{"compound": "Hg(IO3)2", "space_group": "P21", "method": "r²SCAN+rVV10", "E_hull [meV atom⁻¹]": 0.0, "cohesive energy [eV/atom]": 2.70, "D_calc [g/cc]": 6.56, "ΔH_f (incl. SOC) [eV/atom]": -0.381}